First-principles data

Task: estimate the DFT-PBEsol result for a (112̄0)-oriented Ge1 Si2 Sn1 surface (P3m1) (film thickness: 8.1 Å, termination: H).
Answer: calculated band gap 1.28 eV

Task: estimate the DFT-r2SCAN result for Co2 Ge1 La1 (R3̄m) (remark: doubtful).
Answer: density of states N(E) averaged over approximately EF ± 0.2 eV 0.748 states/eV per atom

Q: What does DFT-PBE give for a (101̄0)-oriented N3 Nb1 Ta2 surface (P6̄2m) (film thickness 13.5 Å)?
A: The work function φ is 4.71 eV.

Q: What does PBE+D3(BJ) give for Bi4 Sb4 Se1 Te11 (Pm)?
A: The mean interatomic distance between tellurium and its 3 nearest neighbouring atoms is 3.092 angstrom and the mean interatomic distance between selenium and its 3 nearest neighbouring atoms is 2.845 angstrom.

Q: What does MACE-MPA-0 (machine-learned potential) give for PdNiGe (Amm2)?
A: The formation enthalpy is -0.40 eV/atom.

Q: What does DFT (LDA) give for the (11-20) surface of RuWN2 (P3m1) (8.5 Å film)?
A: The average nearest-neighbor distance ⟨dNN⟩ is 1.947 angstrom, the slab thickness between the outermost nuclei is 7.153 angstrom and the minimum nearest-neighbour distance is 1.878 angstrom.

Q: What does HSEsol give for CeOS (P3m1)?
A: The calculated band gap is 0.88 eV.

Task: estimate the DFT-PBEsol result for B1 CsBr.
Answer: calculated band gap 4.33 eV
Experimentally, CsBr (Pm-3m) has a band gap of 7.3 eV.

Q: What does DFT-PBE give for a (101̄0)-oriented O2 Sn1 surface (P3₁21) (film thickness 10.6 Å)?
A: The conduction band minimum below the vacuum level is 6.29 eV.
In the lab, O2 Sn1 (P42/mnm) shows an electron affinity of 4.8 eV.

Q: What does MACE-MPA-0 (machine-learned potential) give for a (112̄0)-oriented Ag1 Al2 Ni1 surface (R3m) (film thickness 7.1 Å)?
A: The specific surface energy is 1.08 J m⁻².

Q: What does PBE+D3(BJ) give for As1 Cu1 Na1 (P6₃/mmc) (remark: doubtful)?
A: The density of states N(E) averaged over approximately EF ± 0.4 eV is 0.577 states/eV per atom.

Task: estimate the PET-MAD-S 1.6 (machine-learned potential) result for Hf3 N8 Nb4 Zr1 (P6̄m2).
Answer: Debye temperature from elastic constants 613.1 K

Q: What does DFT (LDA) give for the Hg_Ga defect (site 3 of 3) in Al1 Ga3 N3 P1 (P3m1) (on 1 of 12 sublattice sites) (remark: doubtful: it includes the strain energy of another functional's geometry)?
A: The substitutional energy is 2.13 eV.

Q: What does DFT-PBEsol give for the Hᵢ× defect in Cd1 Pb1 Te2 (R3̄m) (28-atom supercell)?
A: The maximum atomic displacement in the host lattice is 0.194 angstrom.

Task: estimate the DFT-r2SCAN result for the V_Al× defect in Al1 Ga2 In1 O6 (R3) (40-atom supercell).
Answer: mean outward displacement of first-shell atoms from the defect site 0.210 angstrom and maximum atomic displacement in the host lattice 0.300 angstrom

Q: What does HSEsol give for a (112̄0)-oriented slab of As2 Cd1 Si1 (≈8-Å-thick layer with the outermost As substituted by Bi, indices in the ordered crystal's lattice basis)?
A: The calculated band gap is 0.68 eV.

Task: estimate the DFT-PBE result for the (111) surface of L12 ScAl3 (Pm-3m) (7.1 Å film).
Answer: density of states N(E) averaged over approximately EF ± 0.2 eV 0.563 states/eV per atom

Q: What does PBE+D4 give for Hg1 Te2 Zn1 (P4̄m2)?
A: The maximum phonon frequency at Γ (simulation cell) is 173.2 cm^-1 and the alloy formation enthalpy from the F4̄3m parent compounds HgTe and ZnTe is 12.44 meV atom⁻¹.

Q: What does PW91 give for the Sn_Hf× defect (8-fold site) in Hf2 O8 Si1 Sn1 (I4̄m2) (pure-element reservoirs, 24-atom supercell) (remark: doubtful: it includes the strain energy of another functional's geometry)?
A: The energy of formation is 6.50 eV.

Q: What does DFT-PBEsol give for ScInN2 (P4/mmm)?
A: The c44 is 129.7 GPa.

Q: What does DFT-PBE give for the (11-20) surface of Al2AsP (P3m1) (9.9 Å film)?
A: The conduction band minimum below the vacuum level is 3.89 eV.

Task: estimate the DFT (LDA) result for the V_Sb× defect in a sheet of Sb2 Se2 Te1 (pure-element reservoirs, 35-atom supercell) (remark: doubtful: it includes the strain energy of another functional's geometry).
Answer: energy of formation 1.97 eV

Q: What does r2SCAN+rVV10 give for the W_Se× defect (next to 3 Mo) in Mo1 Se2 Te2 W1 (P3m1) (24-atom supercell)?
A: The mean outward displacement of first-shell atoms from the defect site is -0.160 angstrom and the maximum atomic displacement in the host lattice is 0.163 angstrom.

Q: What does DFT (LDA) give for F1 Ta1 V1 (Cm)?
A: The polycrystalline transverse sound velocity is 2.509 km/s and the Debye temperature from elastic constants is 356.8 K.